{"formula": "interstitial H atom near the interface of a Si3N4 layer on Si(111)", "case": "d = 0.6 Å from interface 1 into a-Si3N4, bonding: 1 N (q = +1), 1 Si (q = -1)", "xc": "HSE06", "remark": "one site in one model; one charge is only metastable; its rebonding leaves an atom further out short of a bond; its depth differs with its charge; this method missed its lab check; includes rebonding", "mass-weighted distortion ΔQ (+1/0) [amu^½ Å]": 4.1}
{"formula": "GaN", "case": "zinc-vacancy pair (Zn_Ga–V_N), N↑ − N↓ equivalent to 1 μB at q = +1 and 0 μB at q = 0", "xc": "HSE06", "remark": "one charge is never the lowest (negative U)", "total mass-weighted distortion ΔQ (+1/0) [amu^½ Å]": 3.64, "largest shift in atomic position between the relaxed +1 and 0 charge states [Å]": 0.26}
{"formula": "InP", "case": "technetium atom occupying an indium lattice site, N↑ − N↓ equivalent to 1 μB at q = +1 and 0 μB at q = 0", "xc": "r2SCAN", "total mass-weighted distortion ΔQ (+1/0) [amu^½ Å]": 1.26, "largest shift in atomic position between the relaxed +1 and 0 charge states [Å]": 0.04}
{"formula": "4H-SiC", "sg": "P63mc", "case": "vacancy of Si next to interstitial O, on the hexagonal site of Si, net spin 0 μB at charge 0 and 1 μB at charge -1", "xc": "DD-r²SCAN", "remark": "the same atoms are lower as another defect; the spin is unsure; may be a broken-symmetry spin state", "total mass-weighted distortion ΔQ (0/-1) [amu^½ Å]": 1.60, "largest shift in atomic position between the relaxed 0 and -1 charge states [Å]": 0.33}
{"formula": "AlN", "case": "silicon-vacancy pair (Si_Al–V_N), N↑ − N↓ equivalent to 0 μB at q = +2 and 1 μB at q = +1", "xc": "HISS", "remark": "the pair isn't bound at some charges", "total mass-weighted distortion ΔQ (+2/+1) [amu^½ Å]": 2.16, "largest shift in atomic position between the relaxed +2 and +1 charge states [Å]": 0.25}
{"formula": "bixbyite In2O3", "sg": "Ia-3", "case": "molybdenum-vacancy pair (Mo_In–V_In), at In sites with 6 O neighbors (average 2.18 Å) and 6 O neighbors (average 2.19 Å), spin moment 1 μB in the +1 charge state and 0 μB in the 0 charge state", "xc": "DD-r²SCAN", "remark": "one charge is never the lowest (negative U)", "total mass-weighted distortion ΔQ (+1/0) [amu^½ Å]": 3.01, "largest shift in atomic position between the relaxed +1 and 0 charge states [Å]": 0.17}
{"formula": "monoclinic HfO2", "sg": "P21/c", "case": "C on O's site next to a vacancy of O, on the O site with 4 Hf neighbours at a mean 2.20 Å and the O site with 3 Hf neighbours at a mean 2.08 Å, net spin 1 μB at charge +3 and 0 μB at charge +2, in a metastable form at charge +3", "xc": "HSE06", "remark": "it has rearranged away from the named sites; one charge is never the lowest (negative U)", "total mass-weighted distortion ΔQ (+3/+2) [amu^½ Å]": 3.43, "largest shift in atomic position between the relaxed +3 and +2 charge states [Å]": 0.18}
{"formula": "InGaZnO4", "sg": "P2/m", "case": "lithium-nitrogen pair (Li_Zn–N_O), ordered cation arrangement, at the O site with 2 Ga and 2 Zn nearest neighbours, mean distance 2.03 Å, net magnetization 2 μB in charge state +2 and 1 μB in charge state +1, metastable structure in charge state +1", "xc": "r2SCAN", "remark": "one charge is never the lowest (negative U)", "total mass-weighted distortion ΔQ (+2/+1) [amu^½ Å]": 4.61, "largest shift in atomic position between the relaxed +2 and +1 charge states [Å]": 0.47}
{"formula": "sinoite (Si2N2O)", "case": "chromium atom occupying a silicon lattice site, N↑ − N↓ equivalent to 1 μB at q = +1 and 2 μB at q = 0", "xc": "DD-r²SCAN", "total mass-weighted distortion ΔQ (+1/0) [amu^½ Å]": 1.13, "largest shift in atomic position between the relaxed +1 and 0 charge states [Å]": 0.11}
{"formula": "Si", "case": "platinum-carbon pair (Pt_Si–C_i), M_tot = 1 μ_B at q = +1, M_tot = 0 μ_B at q = 0, metastable state at q = +1", "xc": "HSE06", "remark": "the same atoms are lower as another defect; the spin is unsure", "total mass-weighted distortion ΔQ (+1/0) [amu^½ Å]": 1.52, "largest shift in atomic position between the relaxed +1 and 0 charge states [Å]": 0.12}
{"formula": "sapphire (Al2O3)", "case": "hafnium-hydrogen pair (Hf_Al–H_i), M_tot = 1 μ_B at q = -1, M_tot = 0 μ_B at q = -2, metastable state at q = -1", "xc": "r2SCAN", "total mass-weighted distortion ΔQ (-1/-2) [amu^½ Å]": 4.95, "largest shift in atomic position between the relaxed -1 and -2 charge states [Å]": 0.61}
{"formula": "cubic diamond (C)", "case": "arsenic-hydrogen pair (As_C–H_i), M_tot = 1 μ_B at q = +1, M_tot = 0 μ_B at q = 0, metastable state at q = +1", "xc": "r2SCAN", "remark": "the pair isn't bound at some charges", "total mass-weighted distortion ΔQ (+1/0) [amu^½ Å]": 0.95, "largest shift in atomic position between the relaxed +1 and 0 charge states [Å]": 0.10}
{"formula": "beta-Ga2O3", "case": "titanium atom occupying a gallium lattice site, Ga site surrounded by 6 O atoms averaging 2.00 Å away, m_tot(q = +1) = 0 μB, m_tot(q = 0) = 1 μB", "xc": "r2SCAN", "total mass-weighted distortion ΔQ (+1/0) [amu^½ Å]": 1.51, "largest shift in atomic position between the relaxed +1 and 0 charge states [Å]": 0.11}
{"formula": "quartz (SiO2)", "sg": "P3_221", "case": "carbon-phosphorus pair (C_O–P_Si), M_tot = 1 μ_B at q = +2, M_tot = 2 μ_B at q = +1, metastable state at q = +1", "xc": "HSE06", "remark": "one charge is never the lowest (negative U); it has rearranged away from the named sites; the pair isn't bound at some charges", "total mass-weighted distortion ΔQ (+2/+1) [amu^½ Å]": 9.67, "largest shift in atomic position between the relaxed +2 and +1 charge states [Å]": 0.70}
{"formula": "β-Si3N4", "case": "titanium-hydrogen pair (Ti_Si–H_i), N↑ − N↓ equivalent to 0 μB at q = -1 and 1 μB at q = -2", "xc": "HSE06", "total mass-weighted distortion ΔQ (-1/-2) [amu^½ Å]": 1.19, "largest shift in atomic position between the relaxed -1 and -2 charge states [Å]": 0.12}
{"formula": "O vacancy near the interface of HfO2/SiO2 on Si(001) (model 2)", "case": "1.0 Å inside a-SiO2, from interface 3, the second interface of SiO2 with HfO2, at a 2-fold Si-coordinated site", "xc": "HSE06", "remark": "one site in one model; one charge is only metastable; this method missed its lab check; includes rebonding", "mass-weighted distortion ΔQ (+1/0) [amu^½ Å]": 24.8}
{"formula": "interstitial H near the interface of pseudomorphic Ge on Si(001)", "case": "6.8 Å into the Si from interface 1, bonded to 2 Si at charge +1, bonded to 1 Si at charge -1", "xc": "HSE06", "remark": "one site in one model; one charge is only metastable; this method missed its lab check; includes rebonding", "mass-weighted distortion ΔQ (0/-1) [amu^½ Å]": 5.2}
{"formula": "HfZrO4", "sg": "Pc", "case": "sulfur atom occupying an oxygen lattice site, O site, CN = 2 Hf + 1 Zr, ⟨d⟩ = 2.11 Å, M = 1 μB (q = +3) and 0 μB (q = +2), metastable geometry for q = +2", "xc": "DD-r²SCAN", "remark": "one charge is never the lowest (negative U)", "total mass-weighted distortion ΔQ (+3/+2) [amu^½ Å]": 3.25, "largest shift in atomic position between the relaxed +3 and +2 charge states [Å]": 0.29}
{"formula": "cubic Y2O3", "sg": "Ia-3", "case": "silicon atom occupying an yttrium lattice site, yttrium site having 6 oxygen neighbours, mean distance 2.28 Å, excess of spin-up over spin-down worth 1 μB at charge 0 and 0 μB at charge -1, charge 0 relaxed to a metastable form", "xc": "HSE06", "remark": "it has rearranged away from the named sites; one charge is never the lowest (negative U)", "total mass-weighted distortion ΔQ (0/-1) [amu^½ Å]": 2.40, "largest shift in atomic position between the relaxed 0 and -1 charge states [Å]": 0.15}
{"formula": "an O vacancy near the interface of amorphous Al2O3 on β-Ga2O3(-201)", "case": "6.0 Å into the β-Ga2O3 from interface 1, at a site bonded to 4 Ga", "xc": "HSE06", "remark": "one site in one model; this method missed its lab check; includes rebonding", "mass-weighted distortion ΔQ (+2/0) [amu^½ Å]": 12.2}
{"formula": "rutile GeO2", "case": "scandium atom occupying a germanium lattice site, N↑ − N↓ equivalent to 1 μB at q = 0 and 0 μB at q = -1", "xc": "DD-r²SCAN", "total mass-weighted distortion ΔQ (0/-1) [amu^½ Å]": 2.27, "largest shift in atomic position between the relaxed 0 and -1 charge states [Å]": 0.16}
{"formula": "H interstitial near the interfaces of a Hf0.5Zr0.5O2/SiO2/Si(001) gate stack", "case": "3.1 Å into the amorphous Hf0.5Zr0.5O2 from interface 2, the first interface of SiO2 with Hf0.5Zr0.5O2, bonded to 1 O at charge +1, bonded to 2 Hf + 1 Zr at charge -1", "xc": "HSE06", "remark": "one site in one model; one charge is only metastable; the glass itself may hold the carrier; this method missed its lab check; includes rebonding", "mass-weighted distortion ΔQ (+1/-1) [amu^½ Å]": 19.6}
{"formula": "wurtzite ZnO", "sg": "P63mc", "case": "Ag on Zn's site next to a vacancy of Zn, net spin 1 μB at charge 0 and 0 μB at charge -1", "xc": "HISS", "total mass-weighted distortion ΔQ (0/-1) [amu^½ Å]": 2.59, "largest shift in atomic position between the relaxed 0 and -1 charge states [Å]": 0.15}
{"formula": "ceria (CeO2)", "sg": "Fm-3m", "case": "vacancy of O, net spin 0 μB at charge +2 and 1 μB at charge +1", "xc": "HSE06", "total mass-weighted distortion ΔQ (+2/+1) [amu^½ Å]": 1.35, "largest shift in atomic position between the relaxed +2 and +1 charge states [Å]": 0.12}
{"formula": "interstitial O near SiO2 on Si-strained Si0.75Ge0.25(001)", "case": "d = 1.7 Å from interface 1 into Si0.75Ge0.25, q = +2: 3 Si neighbours, q = 0: 2 Si neighbours", "xc": "HSE06", "remark": "one site in one model; a metastable level; its rebonding leaves an atom further out short of a bond; this method missed its lab check; includes rebonding", "mass-weighted distortion ΔQ (+2/+1) [amu^½ Å]": 9.2}
{"formula": "Al_Zr near the a-ZrO2/a-Al2O3 interface", "case": "interface 1, depth 4.7 Å into a-ZrO2, 6 oxygen neighbors", "xc": "HSE06", "remark": "one site in one model; involves a charge at which the stack's own anions bond to each other; not converged with the cell's size; this method missed its lab check; includes rebonding", "mass-weighted distortion ΔQ (+1/-1) [amu^½ Å]": 14.3}
{"formula": "GaAs", "case": "silicon-vacancy pair (Si_As–V_Ga), N↑ − N↓ equivalent to 0 μB at q = 0 and 1 μB at q = -1", "xc": "DD-r²SCAN", "remark": "it has rearranged away from the named sites; the same atoms are lower as another defect; one charge is never the lowest (negative U)", "total mass-weighted distortion ΔQ (0/-1) [amu^½ Å]": 11.98, "largest shift in atomic position between the relaxed 0 and -1 charge states [Å]": 1.67}
{"formula": "monoclinic ZrO2", "case": "nitrogen interstitial, N↑ − N↓ equivalent to 1 μB at q = +2 and 0 μB at q = +1", "xc": "HISS", "total mass-weighted distortion ΔQ (+2/+1) [amu^½ Å]": 3.04, "largest shift in atomic position between the relaxed +2 and +1 charge states [Å]": 0.44}
{"formula": "HfSiO4", "sg": "I41/amd", "case": "Fe on Hf's site, net spin 5 μB at charge -1 and 4 μB at charge -2", "xc": "DD-r²SCAN", "total mass-weighted distortion ΔQ (-1/-2) [amu^½ Å]": 1.58, "largest shift in atomic position between the relaxed -1 and -2 charge states [Å]": 0.09}
{"formula": "rutile TiO2", "sg": "P4_2/mnm", "case": "osmium atom occupying a titanium lattice site, N↑ − N↓ equivalent to 0 μB at q = +4 and 1 μB at q = +3", "xc": "DD-r²SCAN", "remark": "an unsure charge correction; depends on the cell's size", "total mass-weighted distortion ΔQ (+4/+3) [amu^½ Å]": 1.54, "largest shift in atomic position between the relaxed +4 and +3 charge states [Å]": 0.09}
{"formula": "oxygen vacancy (V_O) close to the interface between amorphous Y2O3 and amorphous SiO2", "case": "interface 1, depth 4.3 Å into a-SiO2, 2 silicon neighbors", "xc": "HSE06", "remark": "one site in one model; not converged with the cell's size; this method missed its lab check; includes rebonding", "mass-weighted distortion ΔQ (+2/0) [amu^½ Å]": 14.3}
{"formula": "wurtzite BeO", "case": "fluorine atom occupying an oxygen lattice site, M_tot = 1 μ_B at q = -2, M_tot = 0 μ_B at q = -3, metastable state at q = -2", "xc": "HISS", "remark": "it has rearranged away from the named sites; one charge is never the lowest (negative U)", "total mass-weighted distortion ΔQ (-2/-3) [amu^½ Å]": 4.69, "largest shift in atomic position between the relaxed -2 and -3 charge states [Å]": 0.85}